Computed values

1. polar Pca2₁ phase of Hf₀.₅Zr₀.₅O₂ with 3.12 cat.% Sr and compensating vacancies on 1.56% of O sites, film orientation (001), -2% biaxial strain, Zr₁₆Hf₁₅SrO₆₃ simulation cell, one quasi-random structure: r²SCAN+rVV10 average QTAIM atomic charge of Sr 1.58 e, average QTAIM atomic charge of Hf 2.72 e, average QTAIM atomic charge of Zr 2.68 e, average QTAIM atomic charge of O -1.35 e
2. Sr-doped monoclinic HfO₂ (P21/c) with Sr on 3.12% of cation sites and charge-compensating vacancies on 1.56% of O sites, lattice-matched to the polar phase's (001) plane under 0% biaxial strain, own minimum-energy orientation, cation disorder from a single Hf₃₁SrO₆₃ SQS: r²SCAN+rVV10 average QTAIM atomic charge of Sr 1.59 e, average QTAIM atomic charge of Hf 2.72 e, average QTAIM atomic charge of O -1.36 e